According to HSE, Mn$_2$Ga$_2$S$_5$ in P$\bar{3}$m1 (ferromagnetic order) has a largest local magnetic moment (spin contribution) of 4.507 Bohr magnetons.

According to r²SCAN, Ti4NiAg in P4/mmm has an average volume per atom of 15.8 Å3/atom.

At the r²SCAN level, Zr$_5$Tl in Cmmm ((010) in-plane biaxial strain of +0.8%) shows a mean density of states in a window of roughly ±0.2 eV centred on E$_F$ of 1.129 states/eV per atom, a strain energy of 0.969 meV per atom and an average in-plane normal stress (+ tensile, − compressive) of 0.692 GPa.

According to GGA-PBEsol, Ni$_5$Al in Pmmn has an average volume per atom of 10.7 Å3/atom.

According to MEAM (force field), CrCo$_7$ in P4/mmm ((001) in-plane biaxial strain of +1.5%) has an average volume per atom of 11.2 Å3/atom.

At the MS-PBEl level, KMn$_2$S$_2$ in I4/mmm (remark: doubtful: it includes the strain energy of another functional's geometry) shows a formation energy of -0.61 eV atom⁻¹.

According to r2SCAN+rVV10, C$_3$H$_6$CrN$_2$O$_6$ in P2$_1$/m (external pressure of 2 GPa) (remark: doubtful: two programs disagree under rVV10) has a shortest Cr–X distance (X in the first shell) of 1.561 Å and a longest Cr–X distance (X = first-shell neighbor) of 1.561 Å.

At the GGA-PBEsol level, Rb2HgSnSe4 in I-42m shows a bulk modulus B of 21 GPa.

At the GGA-PBEsol level, BeCd2Te3 in Cmc21 (on the lattice of BeHg2Te3) shows a median optical transition energy of 4.194 eV.

At the B1WC level, SrAsH in R3m shows a calculated smallest valence-to-conduction band gap at the same k-point of 2.425 eV and a median optical transition energy of 5.370 eV.

At the PET-OMat-S (machine-learned potential) level, Cd$_3$Be$_2$Te$_5$ in Imm2 shows an average volume per atom of 30.2 Å3/atom.

According to r2SCAN+rVV10, Ag3AlGa2S6 in P31c has a calculated smallest valence-to-conduction band gap at the same k-point of 1.661 eV.

According to GGA-PBEsol, Hf4Fe4Cu2Rh2AlIn3 in Fmm2 (-1% biaxial strain in the (001) plane) has a magnetic moment of 0.00 Bohr magnetons per atom.

According to HSE, Ca$_2$CN$_2$H$_2$ in P$\bar{3}$m1 (cell parameters taken from Sr$_2$CN$_2$H$_2$) has a Debye temperature from elastic constants of 427.8 K.

At the DFT-LDA level, SrPbMgH$_6$ in P3m1 shows an average volume per atom of 11.4 Å3/atom.

According to MACE-MPA-0 (machine-learned potential), ordered Cd$_{0.25}$Hg$_{0.75}$S in P$\bar{4}$3m has a bulk modulus B of 49 GPa.

According to PET-OMAD-S (machine-learned potential), CdGaPTe in R3m has a frequency of the lowest Γ-point optical mode (negative values denote imaginary frequencies) of 44.04 1/cm.

At the vdW-DF2 level, TlCdCrI$_6$ in P312 (remark: doubtful: it includes the strain energy of another functional's geometry) shows a formation energy of -0.85 eV atom⁻¹.

According to r²SCAN, K2In in P6/mmm has a formation energy of 0.00 eV atom⁻¹.

At the optB88-vdW level, VHfCN in R3m shows a formation energy of -1.24 eV atom⁻¹.

According to r²SCAN, PdTe$_5$ in C2/m ((001) in-plane biaxial strain of +1%) has a longest Te–X distance (X = first-shell neighbor) of 3.689 Å and a (001) out-of-plane strain of -0.824 %.

At the v2-sregTM level, Sc$_3$O in P6$_3$22 ((0001) in-plane biaxial strain of +0.5%) shows a mean density of states in a window of roughly ±0.2 eV centred on E$_F$ of 1.378 states/eV per atom.

According to MACE-MPA-0 (machine-learned potential), TiNi$_4$Sn$_3$ in I4/mmm (remark: without LO-TO splitting) has a maximum zone-center phonon frequency (no LO-TO splitting) of 210 1/cm.

At the HSE level, Cr2ZrS4 in C2/m (spins alternating (010) planes) shows a largest local magnetic moment (spin contribution) of 3.388 Bohr magnetons.